DFT results

V2AlC (P63/mmc), O trapped at a vacancy of C, O next to 6 V by DFT (r2SCAN) -> nearest O–V separation 2.03 Å, O offset from the closest perfect-lattice C position (a vacancy) 0.00 Å